Task: estimate the PBEsol on HSE06 geometries result for the vacancy-S pair (Va_Si–S_C) in 4H-SiC [P63mc, No. 186] (4H polytype, charge +1, spin 3/2, on the hexagonal site of Si and the quasi-cubic site of C, about Cs symmetry, nucleus: Si with 4 C at 1.85 to 1.90 Å, 1.85 Å from the atom with the most spin, mean of 2 alike) (remark: a state with opposed spins is lower; the ground state is unsure).
Answer: net spin within the atom's Voronoi cell 0.016 electrons

Q: What does r2SCAN on HSE06 geometries give for Mg on Hf's site next to Y on Hf's site in monoclinic HfO2 [P21/c] (charge 0, spin 1/2, about C1 symmetry, nucleus: Y with 7 O at 2.16 to 2.39 Å, part of the defect, 3.23 Å from the atom with the most spin)?
A: The net spin within the atom's Voronoi cell is 0.003 electrons.

Task: estimate the HSE06 hybrid DFT result for Y on Al's site next to Zr on Al's site in α-Al2O3 [R-3c] (charge 0, spin 1/2, about C3 symmetry, nucleus: Zr with 6 O at 2.05 to 2.16 Å, part of the defect and with the most spin).
Answer: net spin within the atom's Voronoi cell 0.604 electrons, local s-channel spin population (PAW-sphere projection) 0.056 electrons, atomic p spin population ρ_p (PAW sphere) -0.003 electrons, d-orbital spin population in the atom's PAW sphere 0.465 electrons and f component of the site's PAW-sphere spin magnetisation 0.001 electrons

Q: What does DD-PBE0 on HSE06 geometries give for the Sc-Li pair (Sc_Al–Li_Al) in wurtzite AlN [P63mc, No. 186] (charge 0, spin 1, about Cs symmetry, nucleus: Sc with 5 N at 2.02 to 2.88 Å, part of the defect, 4.42 Å from the atom with the most spin)?
A: The net spin within the atom's Voronoi cell is 0.008 electrons.